DFT results

r2SCAN + T-matrix and Boltzmann transport run on wurtzite OZn (space group No. 186), Br at the O position, charge state +1, free-carrier scattering neglected, defect concentration 1 × 10²⁰ cm⁻³, directionally averaged (remark: this method missed its lab check on dopants that give free carriers) finished: κ_L (300 K, defect mass perturbation only) = 41.4 W/(m K)